We ran WC on trigonal Ni4Sr2GeSi(10-10) surface (P-3m1) (7.0 Å film) and found that its workfunction is 2.60 eV.
We ran HSE06 on monoclinic ZrHf4C2N3(100) surface (C2/m) (4.7 Å film) and found that its workfunction is 4.13 eV.